DFT results

r²SCAN run on CuLiNa2S2 (space group P4/nmm) finished: heat of formation = -1.08 eV atom⁻¹
r2SCAN+rVV10 run on Rb4Bi5Se10 (space group P-1) finished: heat of formation = -0.79 eV atom⁻¹